Simulation summary

formula, symmetry, method, average on-site harmonic force constant for strontium [N/m], average on-site harmonic force constant for silicon [N/m], average on-site harmonic force constant for nitrogen [N/m]
SrSi6N8, Imm2, DFT (r2SCAN), 51, 558, 421